Computed values

| compound | symmetry | method | result | experiment |
|---|---|---|---|---|
| Zn5S2Te3 | R3m | PET-OMat-S+D3(BJ) (machine-learned potential) | polycrystalline shear modulus in the Voigt-Reuss-Hill approximation 24.15 GPa; polycrystalline Young's modulus (Hill) 63.16 GPa; elastic modulus C11 93.13 GPa; elastic modulus C12 37.21 GPa; elastic modulus C13 31.66 GPa; elastic modulus C33 105.9 GPa | - |
| monoclinic CdHgTe₃Zn | Cm, No. 8 | MACE-MPA-0 (machine-learned potential) | polycrystalline shear modulus in the Voigt-Reuss-Hill approximation 14.98 GPa; polycrystalline Young's modulus (Hill) 39.62 GPa; polycrystalline Poisson's ratio ν (Hill average) 0.323; vL (polycrystal) 3.054 km/s; aggregate shear-wave velocity VS 1.563 km/s; Debye temperature from elastic wave velocities 160.3 K | - |
| orthorhombic Co₂FeSn₃ | Pmma, No. 51 | PET-OMat-S (machine-learned potential) | polycrystalline shear modulus in the Voigt-Reuss-Hill approximation 25.00 GPa; polycrystalline Young's modulus (Hill) 69.23 GPa | - |
| orthorhombic Cl₃KNa₂ | Immm, No. 71 | PET-OMat-S (machine-learned potential) | polycrystalline shear modulus in the Voigt-Reuss-Hill approximation 11.07 GPa; polycrystalline Young's modulus (Hill) 27.97 GPa; polycrystalline Poisson's ratio ν (Hill average) 0.263; vL (polycrystal) 4.141 km/s; aggregate shear-wave velocity VS 2.347 km/s; Debye temperature from elastic wave velocities 261.1 K | - |
| trigonal Cl₆Cu₃Li₂Na | P31m, No. 157 | PBE | polycrystalline shear modulus in the Voigt-Reuss-Hill approximation 8.31 GPa; polycrystalline Young's modulus (Hill) 22.93 GPa; highest Gamma-point phonon wavenumber of the calculated cell 370.0 1/cm; LiCuCl₂–NaCuCl₂ mixing energy (P3m1 endmembers as reference) -6.454 meV/atom | - |
| HfZrGe2O8 | P422 | MACE-MPA-0 (machine-learned potential) | polycrystalline shear modulus in the Voigt-Reuss-Hill approximation 74.99 GPa; polycrystalline Young's modulus (Hill) 202.3 GPa; elastic modulus C11 315.7 GPa; elastic modulus C12 202.6 GPa; elastic modulus C13 131.1 GPa; elastic modulus C33 452.1 GPa | - |
| monoclinic Al₂GaN₈Nb₃ | Pm, No. 6 | SevenNet-l3i5 (machine-learned potential) | polycrystalline shear modulus in the Voigt-Reuss-Hill approximation 37.70 GPa; polycrystalline Young's modulus (Hill) 101.1 GPa; highest Gamma-point phonon wavenumber of the calculated cell 866.1 1/cm; Ga₃Nb₃N₈–Al₃Nb₃N₈ mixing energy (Pm endmembers as reference) -2.090 meV/atom; polycrystalline Poisson's ratio ν (Hill average) 0.341; vL (polycrystal) 5.980 km/s | - |
| Cd4SeS2Te | Pm | PBE | polycrystalline shear modulus in the Voigt-Reuss-Hill approximation 15.41 GPa; polycrystalline Young's modulus (Hill) 41.57 GPa; highest Gamma-point phonon wavenumber of the calculated cell 257.0 1/cm; Cd₄S₃Te–Cd₄Se₃Te mixing energy (Pmm2 endmembers as reference) 0.630 meV/atom; polycrystalline Poisson's ratio ν (Hill average) 0.348; vL (polycrystal) 3.604 km/s | - |
| triclinic Ba₃In₄O₁₀Sr | P1, No. 1 | SevenNet-0 (machine-learned potential) | polycrystalline shear modulus in the Voigt-Reuss-Hill approximation 38.63 GPa; polycrystalline Young's modulus (Hill) 101.8 GPa; highest Gamma-point phonon wavenumber of the calculated cell 584.2 1/cm; Ba₂In₂O₅–Sr₂In₂O₅ mixing energy (Ima2 endmembers as reference) 2.257 meV/atom; polycrystalline Poisson's ratio ν (Hill average) 0.317; vL (polycrystal) 4.923 km/s | - |
| cubic FeGaMnPt | F-43m, No. 216 | MACE-MPA-0 (machine-learned potential) | polycrystalline shear modulus in the Voigt-Reuss-Hill approximation 54.78 GPa; polycrystalline Young's modulus (Hill) 148.0 GPa; elastic modulus C11 191.3 GPa; elastic modulus C12 152.4 GPa; elastic modulus C44 106.2 GPa; polycrystalline Poisson's ratio ν (Hill average) 0.351 | - |
| diamond-cubic Ge | Fd-3m | PET-MAD-S 1.6 (machine-learned potential) | polycrystalline shear modulus in the Voigt-Reuss-Hill approximation 35.90 GPa; polycrystalline Young's modulus (Hill) 89.74 GPa; elastic modulus C11 95.18 GPa; elastic modulus C12 42.14 GPa; elastic modulus C44 43.97 GPa; polycrystalline Poisson's ratio ν (Hill average) 0.250 | shear modulus 55.7 GPa (isotropic average), Young's modulus 132 GPa, C11 129 GPa (single crystal, 300 K), C12 48 GPa (diamond), C44 67 GPa (diamond, single crystal), Poisson's ratio 0.28 |
| rhombohedral ordered In₀.₅Ga₀.₅S | R3m, No. 160 | PET-OMat-S+D3(BJ) (machine-learned potential) | polycrystalline shear modulus in the Voigt-Reuss-Hill approximation 18.73 GPa; polycrystalline Young's modulus (Hill) 46.85 GPa; elastic modulus C11 87.93 GPa; elastic modulus C12 23.82 GPa; elastic modulus C13 10.58 GPa; elastic modulus C33 40.61 GPa | - |
| orthorhombic Mg₂Na₄S₃Se | Fmm2, No. 42 | PBEsol | polycrystalline shear modulus in the Voigt-Reuss-Hill approximation 12.48 GPa; polycrystalline Young's modulus (Hill) 32.39 GPa; highest Gamma-point phonon wavenumber of the calculated cell 327.1 1/cm; Na₂MgSe₂–Na₂MgS₂ mixing energy (P-4m2 endmembers as reference) 1.442 meV/atom; polycrystalline Poisson's ratio ν (Hill average) 0.297; vL (polycrystal) 4.569 km/s | - |
| FePtNi2 | Cmmm | PET-OMat-S (machine-learned potential) | polycrystalline shear modulus in the Voigt-Reuss-Hill approximation 90.35 GPa; polycrystalline Young's modulus (Hill) 233.2 GPa | - |
| SrCaPBr | P4/mmm | PET-OMAD-S+D3(BJ) (machine-learned potential) | polycrystalline shear modulus in the Voigt-Reuss-Hill approximation 29.88 GPa; polycrystalline Young's modulus (Hill) 75.14 GPa; elastic modulus C11 84.34 GPa; elastic modulus C12 50.54 GPa; elastic modulus C13 13.77 GPa; elastic modulus C33 141.1 GPa | - |
| monoclinic Ge₄Ir₂NiPd | Pm, No. 6 | MACE-MPA-0 (machine-learned potential) | polycrystalline shear modulus in the Voigt-Reuss-Hill approximation 56.46 GPa; polycrystalline Young's modulus (Hill) 150.2 GPa; highest Gamma-point phonon wavenumber of the calculated cell 243.7 1/cm; polycrystalline Poisson's ratio ν (Hill average) 0.330; vL (polycrystal) 4.446 km/s; aggregate shear-wave velocity VS 2.240 km/s | - |